Computed values

Within r2SCAN meta-GGA, a monoclinic GeSiO4(010) slab in Pc (21.2 Å film) is found to have a VBM depth below vacuum of 8.33 eV.

A S_Br center in tetragonal Ba2F2BrI in P4mm (1 in 4) was studied in HISS, where its calculated gap between the highest occupied and lowest unoccupied levels equals 2.811 eV, its net spin magnetisation per cell equals 1 Bohr magnetons and its largest atomic spin magnetic moment equals 0.865 Bohr magnetons.

orthorhombic AlWO4 in Cmmm was studied in SCAN+rVV10, where its DOS near EF (about ±0.2 eV) equals 0.141 states/eV per atom.

Within DD-r2SCANH, a Si_Sn center in monoclinic SnPSe3 in P2_1/c (1 in 8) is found to have a calculated widest band gap in the vicinity of the Fermi level of 2.494 eV and a calculated gap between the highest occupied and lowest unoccupied levels of 2.494 eV. Experimentally, undoped SnPSe3 (P21/c) has a band gap of 1.73 eV (single crystal).

Within PBEsol+DMFT, a Ta_Ba center in hexagonal barium nickel trioxide (BaNiO3) in P6_3mc (1 in 6) is found to have a largest screened d-shell local moment in the paramagnetic phase of 0.993 Bohr magnetons and an instantaneous d-shell moment (maximum over sites) of 1.345 Bohr magnetons.

hexagonal CeSeH in P6_3/mmc was studied in DFT-LDA, where its largest atomic spin magnetic moment equals 0.881 Bohr magnetons.

tetragonal ScY4S4 in I4/m was studied in DFT (PBEsol), where its frequency of the lowest Γ-point optical mode (negative values denote imaginary frequencies) equals 102.8 cm⁻¹.

Within mBEEF, a V_K (q = 0) center (14-fold site) in orthorhombic AgK5O2Cl2 in Cmmm (30-atom cell, from the pure elements) (remark: doubtful: it includes the strain energy of another functional's geometry) is found to have a formation energy of 2.00 eV.